Calculated properties

r2SCAN ΔSCF on HSE06 geometries predicts that a C atom (bonded to 3 C at 1.52 to 1.56 Å; 0.5 Å from the defect's centre; 5.7 Å into the 4H-SiC from the interface at the Si face (0001) of 4H-SiC) at a Si vacancy (charge +1; spin moment 1 μB; 5.8 Å into the 4H-SiC from the interface at the Si face (0001) of 4H-SiC) in a stack of SiO2 on the polar faces of 4H-SiC (remark: atoms' shifts narrowly missed their lab check; one small model of the interface; the mean of any spin-split line; atoms move off their sites) has a ΔE$_B$(C 1s) relative to the mean E$_B$ inside the 4H-SiC without the defect of 2.38 eV. r2SCAN+rVV10 predicts that gadolinium-doped tetragonal Hf$_{0.75}$Zr$_{0.25}$O$_2$ (space group P42/nmc) with Gd on 12.5% of its cation sites and compensating vacancies on 3.12% of its O sites (stress-free, one quasi-random Hf21Zr7Gd4O62 cell) (remark: nearer to cubic than to tetragonal) has a cell volume per cation of 33.62 Å³. optB88-vdW on rev-vdW-DF2 geometries predicts that an ordered monolayer of the amine C6H7N (R-NH2 → RNH2*, R = phenyl) on (111) face of bare aluminum (3.63 molecules per nm², 1 per cell) (remark: this kind of calculation missed its lab check; such changes were mostly too negative; noisy by about 0.05 eV; a thicker slab binds a little more weakly) has a WF shift vs. uncoated substrate of -1.77 eV. r2SCAN gives nitrogen in place of oxygen plus added hydrogen close to where amorphous Al$_2$O$_3$ meets the (001) surface of bixbyite-phase In$_2$O$_3$ (2.5 Å into the bixbyite In2O3 from interface 1) (remark: one site in one model; includes a wider rearrangement of the stack; an unsure charge correction; the passivant doesn't stay bonded at the defect; its depth differs with its charge; not checked against measurements) a binding energy (positive if bound) relative to interstitial H 7.3 Å into the bixbyite In2O3 (Fermi level at mid-gap of bixbyite In2O3) of 0.31 eV. PBEsol on r2SCAN geometries gives a Na substitutional on Al ($\mathrm{Na_{Al}}$) in Mo$_3$Al (Pm$\bar{3}$n) (remark: not checked against measurements) a solution energy of Na relative to bulk Na and bulk Al of 4.61 eV. r2SCAN+rVV10//rev-vdW-DF2 predicts that SiH$_2$I$_2$* → SiH$_2$I* + I* on the Ni-terminated (100) surface of δ-Ni$_2$Si (b < a < c setting) with 2.9 PF$_3$/nm² preadsorbed (1.05 nm² cell) (remark: not checked against measurements; the layer rearranges into a higher form than its reference, and a lower one may exist; a pose with a barely broken bond is lower; an adsorbate has partly split; an adsorbed state may be short-lived; it may split as it lands) has a reaction energy E$_{rxn}$, non-interacting separate adsorbates of -0.85 eV. TASK predicts that an As dangling bond backed by one each of As, Ga and In, with a NH$_2$ group added, near the interface of Al$_2$O$_3$ on As-terminated In$_{0.5}$Ga$_{0.5}$As(001) (1.3 Å into the In0.5Ga0.5As from interface 2, the lower As-terminated (001) face of In0.5Ga0.5As against Al2O3) (remark: one site in one model; a metastable level in HSE06; a lower structure may be missing; the passivant also bonds to other atoms; the defect moves or rebonds away from this site; its depth differs with its charge; the same calculation in HSE06 missed its lab check) has a trap energy E$_T$ − E$_V$ for the 0/-1 transition, with respect to the In$_{0.5}$Ga$_{0.5}$As valence band of 0.60 eV and a trap energy E$_T$ − E$_V$ for the -1/-2 transition, with respect to the In$_{0.5}$Ga$_{0.5}$As valence band of 0.46 eV. rev-vdW-DF2 gives C$_2$H$_4$ on the clean TiN(111) surface, Ti-terminated (coverage 1.08 per nm², intact) (remark: may include a change of the slab's magnetic state; at best metastable, as a reacted form is lower in r2SCAN+rVV10) a min. d(C–Ti), adsorbate C to surface Ti of 2.17 Å.